First-principles data

1. the coincidence interface of Cu(111) with Al-terminated α-Al2O3(0001), matched at 13:4 surface cells, rotated by 13.9°, Al2O3 strained by -4.2% and -4.2%: r²SCAN (remark: an idealized interface; the partner is strained, as a thick film wouldn't be) r_min(Cu–Al) across the interface 2.61 Å, r_min(Cu–O) across the interface 2.04 Å